Simulation summary

We ran HSE on GdLaO₂ in #12 and found that its calculated band gap is 0.00 eV.

When LiRuF₆ in #149 is calculated with GGA-PBEsol, the elastic modulus C44 is 13.60 GPa, the maximum atom-resolved spin moment is 1.716 μ_B, the polycrystalline Poisson's ratio ν (Hill average) is 0.257, the longitudinal acoustic velocity (polycrystalline average) is 3.555 km/s, the transverse wave speed c_T in a polycrystalline solid is 2.033 km/s and the elastic Debye temperature θ_D is 292.6 K.

We ran DFT-LDA on Cs₄Au₄Se₂TeS in #44 (remark: doubtful: it relaxed to a cell whose proportions differ from the given one's by over 8%) and found that its E_form is -0.69 eV/atom.

We ran GGA-PBEsol on Y2CuIr in P4/mmm and found that its K_0 is 110 GPa.

We ran GGA-PBEsol on Gd₆As₂PSb₃ in #12 and found that its longitudinal acoustic velocity (polycrystalline average) is 4.021 km/s, its transverse wave speed c_T in a polycrystalline solid is 2.320 km/s and its elastic Debye temperature θ_D is 257.3 K.

When Hg₂Ge₂N₃As in #5 is calculated with N12, the E_form is 0.40 eV/atom.

When 3R-MoS₂ (uniaxial strain ∥ [11̄00]: +1%) is calculated with HSE06+D3, the calculated band gap is 1.53 eV.

We ran PBEsol+SOC on Co3Ni5 in P2/m and found that its DOS near E_F (about ±0.4 eV) is 1.224 states/eV per atom, its maximum atom-resolved spin moment is 1.690 μ_B and its highest atom-resolved orbital moment m_L in absolute value is 0.079 μ_B.

We ran GGA-PBEsol on Sc₂Zr₂Ag in #139 and found that its K_0 is 85 GPa.

When Ni₆AlSi in #123 is calculated with GGA-PBEsol (remark: without LO-TO splitting), the highest optical phonon frequency at Γ is 342 cm⁻¹.

We ran GGA-PBEsol on GaAlBN3 in Imm2 and found that its static ε_r is 11.9.

When KSrSb in #216 is calculated with RS-DDH, the calculated band gap is 2.12 eV.

We ran GGA-PBEsol on TiReS3Se in P3m1 (remark: doubtful: it includes the strain energy of another functional's geometry) and found that its E_form is -0.75 eV/atom.

When K₂SCl₄Br₂ in #87 is calculated with HSE, the calculated band gap is 2.39 eV.

We ran BLYP on NbRu₅Al₄ in #123 and found that its DOS near E_F (about ±0.2 eV) is 0.660 states/eV per atom.

When ZnSe in Fm-3m (+3% biaxial strain in the (001) plane) is calculated with HSE03, the calculated band gap is 0.00 eV. Experimentally, unstrained ZnSe (zincblende, F-43m) has a band gap of 2.67 eV.

When 2H-NbS₂ is calculated with r2SCAN+D3(BJ), the unit-cell parameter a is 3.333 Å, the c-axis length is 11.95 Å, the density is 4.535 g/cm^3, the avg. NN distance r_NN is 2.472 Å, the smallest first-neighbour distance of niobium is 2.472 Å and the maximum first-shell bond length around niobium is 2.472 Å. When it is measured, a = 3.31, c = 11.89 Å (hexagonal, two-layer) and the density is 4.41 g/cm³ (hexagonal).

We ran r2SCAN+D3(BJ) on Fr₂CuAgTiTe₄ in #21 and found that its mean clamped-ion dielectric constant is 6.345 and its n_avg (long-wavelength limit, mean over directions) is 2.519.

When InGaAlN₃ in #156 is calculated with PBEsol on HSE06 bands + SOC, the 300 K ab-plane hole mobility μ_h is 44.20 cm²/(V s), the hole mobility parallel to c at room temperature is 3.102 cm²/(V s), the μ_h along the stress axis at room temperature is 3.102 cm²/(V s) and the average μ_h normal to the stress axis at room temperature is 44.20 cm²/(V s).

When K₂CdGeCl₆ in #146 is calculated with HSE, the average volume per atom is 28.0 Å^3/atom.

We ran r2SCAN+D3(BJ) on ordered KSe₀.₇₅S₀.₂₅ in #156 and found that its average volume per atom is 31.9 Å^3/atom.

When In₃GaAl₂P₆ in #25 is calculated with PET-OMAD-S (machine-learned potential) (remark: without LO-TO splitting), the highest optical phonon frequency at Γ is 414 cm⁻¹.

When NbMoRu in #129 is calculated with GGA-PBEsol, the average volume per atom is 15.6 Å^3/atom.

When TaNbBi₂O₁₀ in #38 is calculated with HSE, the E_form is -1.58 eV/atom.